Calculated properties

Formula; Case; Theory; Remark; Result
amorphous Ga-Zn oxide (Ga:Zn = 1:5); "O atom (bonded to 5 Zn; 3.94 Å from the defect) at interstitial H (charge -1; as a hydroxyl; nearest metals Ga at 2.4 Å, Zn at 2.5 Å, Zn at 2.5 Å, Zn at 2.6 Å and Zn at 3.0 Å)"; HSE06 on r²SCAN geometries; "such values missed their lab check; a learned potential made the glass; it may ionize in a larger cell; metals trap two of the electrons, and in HSE06 such forms are almost never as stable as charge +1; includes a lasting rearrangement of the glass"; C_Q(¹⁷O) 1.77 MHz
InGaZnO4 (amorphous, low density, 5.53 g/cm³); O atom (bonded to 1 In, 1 Ga and 2 Zn at 1.85 to 2.18 Å), sample 8, generated by quenching, no defect introduced; LAK on r²SCAN geometries; "such values missed their lab check; a learned potential made the glass"; C_Q(¹⁷O) 2.10 MHz
In-Zn-O in the amorphous phase (In:Zn at. ratio 1:1); O atom (bonded to 3 In and 1 Zn at 1.92 to 2.20 Å), sample 3, generated by quenching, no defect introduced; HSE06 on r²SCAN geometries; "such values missed their lab check; a learned potential made the glass"; C_Q(¹⁷O) -1.17 MHz
amorphous multicomponent oxide with In, Ga and Zn cations in a mole ratio of 1:3:2; "O atom (bonded to 3 Ga and 1 Zn; 3.27 Å from the defect) at interstitial H (charge -1; as a hydroxyl; nearest metals Zn at 2.3 Å, Ga at 2.4 Å, Ga at 2.4 Å, In at 2.8 Å and In at 3.2 Å)"; DFT-r2SCAN; "such values missed their lab check; a learned potential made the glass; metals trap two of the electrons, and in HSE06 such forms are almost never as stable as charge +1; includes a lasting rearrangement of the glass"; "C_Q(¹⁷O) -2.68 MHz; asymmetry parameter η of the electric field gradient tensor 0.41"
amorphous In-Ga-Zn oxide (In:Ga:Zn = 3:1:1); "O atom (bonded to 2 In and 1 Ga; 3.94 Å from the defect) at interstitial H (charge +1; as a hydroxyl; nearest metals In at 2.6 Å, Zn at 2.7 Å, In at 2.7 Å, Ga at 2.7 Å and In at 2.8 Å)"; DFT-r2SCAN; "such values missed their lab check; a learned potential made the glass"; "C_Q(¹⁷O) 5.29 MHz; asymmetry parameter η of the electric field gradient tensor 0.58"
amorphous In-Ga-Zn oxide (In:Ga:Zn = 2:1:3); "O atom (bonded to 3 In and 1 Zn; 3.05 Å from the defect) at interstitial H (charge -1; as a hydroxyl; nearest metals Zn at 2.3 Å, Zn at 2.4 Å, Zn at 2.5 Å, In at 2.5 Å and Zn at 2.7 Å)"; DFT-r2SCAN; "such values missed their lab check; a learned potential made the glass; it may ionize in a larger cell; metals trap two of the electrons, and in HSE06 such forms are almost never as stable as charge +1; includes a lasting rearrangement of the glass"; "C_Q(¹⁷O) 2.00 MHz; asymmetry parameter η of the electric field gradient tensor 0.54"
amorphous multicomponent oxide with In, Ga and Zn cations in a mole ratio of 1:1:2; O atom (bonded to 1 In, 1 Ga and 2 Zn at 1.93 to 2.19 Å), sample 3, generated by quenching, no defect introduced; HSE06 on r²SCAN geometries; "such values missed their lab check; a learned potential made the glass"; C_Q(¹⁷O) 2.55 MHz
Ga-Zn-O in the amorphous phase (Ga:Zn at. ratio 1:2); "O atom (bonded to 1 Ga and 3 Zn; 3.59 Å from the defect) at an O vacancy holding two H (charge +2; as one H on metal and a hydroxyl; the missing O was bonded to 1 Ga and 3 Zn; nearest metals Ga at 1.9 Å, Zn at 1.9 Å, Zn at 2.1 Å, Zn at 2.8 Å and Zn at 3.3 Å)"; DFT-r2SCAN; "such values missed their lab check; a learned potential made the glass"; "C_Q(¹⁷O) -2.18 MHz; asymmetry parameter η of the electric field gradient tensor 0.66"
Ga2O3 (amorphous); "O atom (bonded to 3 Ga; 2.83 Å from the defect) at interstitial H (charge -1; as H on metal; nearest metals Ga at 1.5 Å, Ga at 2.7 Å, Ga at 2.9 Å, Ga at 3.1 Å and Ga at 3.4 Å)"; DFT-r2SCAN; "such values missed their lab check; a learned potential made the glass; usually not the lowest form at this charge"; "C_Q(¹⁷O) 5.63 MHz; asymmetry parameter η of the electric field gradient tensor 0.33"
amorphous multicomponent oxide with In, Ga and Zn cations in a mole ratio of 4:2:3; O atom (bonded to 1 In and 2 Ga at 1.82 to 2.24 Å), sample 4, generated by quenching, no defect introduced; DFT-r2SCAN; "such values missed their lab check; a learned potential made the glass"; "C_Q(¹⁷O) 5.15 MHz; asymmetry parameter η of the electric field gradient tensor 0.63"
amorphous multicomponent oxide with In, Ga and Zn cations in a mole ratio of 1:3:6; O atom (bonded to 2 Ga and 1 Zn at 1.78 to 2.16 Å), sample 2, generated by quenching, no defect introduced; HSE06 on r²SCAN geometries; "such values missed their lab check; a learned potential made the glass; the sign means little, as η is near 1"; C_Q(¹⁷O) 4.80 MHz
amorphous In-Ga-Zn oxide (In:Ga:Zn = 2:2:1); "O atom (bonded to 3 In and 1 Ga; 3.60 Å from the defect) at interstitial H (charge -1; as a hydroxyl; nearest metals Zn at 2.4 Å, In at 2.7 Å, In at 2.8 Å, Ga at 2.9 Å and In at 3.1 Å)"; DFT-r2SCAN; "such values missed their lab check; a learned potential made the glass; metals trap two of the electrons, and in HSE06 such forms are almost never as stable as charge +1"; "C_Q(¹⁷O) -2.82 MHz; asymmetry parameter η of the electric field gradient tensor 0.80"
amorphous multicomponent oxide with In, Ga and Zn cations in a mole ratio of 1:1:4; "O atom (bonded to 1 Ga and 2 Zn; to 1 In, 1 Ga and 2 Zn without the defect; 2.67 Å from the defect) at an O vacancy holding one H (charge +1; as H on metal; the missing O was bonded to 1 In, 1 Ga and 1 Zn; nearest metals In at 1.8 Å, Zn at 2.5 Å, Ga at 2.6 Å, In at 3.2 Å and Zn at 3.4 Å)"; LAK on r²SCAN geometries; "such values missed their lab check; a learned potential made the glass"; C_Q(¹⁷O) 4.77 MHz
In-Ga-O in the amorphous phase (In:Ga at. ratio 3:1); "O atom (bonded to 2 In and 1 Ga; 3.11 Å from the defect) at an O vacancy (charge +2; the missing O was bonded to 2 In and 1 Ga; nearest metals In at 2.4 Å, In at 2.5 Å, Ga at 3.0 Å, In at 3.2 Å and Ga at 3.4 Å)"; DFT-r2SCAN; "such values missed their lab check; a learned potential made the glass"; "C_Q(¹⁷O) 4.09 MHz; asymmetry parameter η of the electric field gradient tensor 0.63"
amorphous multicomponent oxide with In, Ga and Zn cations in a mole ratio of 2:1:1; "O atom (bonded to 1 In, 1 Ga and 1 Zn; 2.69 Å from the defect) at interstitial H (charge -1; as H on metal; nearest metals Zn at 1.7 Å, In at 2.0 Å, Ga at 2.7 Å, In at 3.2 Å and In at 3.3 Å)"; LAK on r²SCAN geometries; "such values missed their lab check; a learned potential made the glass; usually not the lowest form at this charge"; C_Q(¹⁷O) 5.49 MHz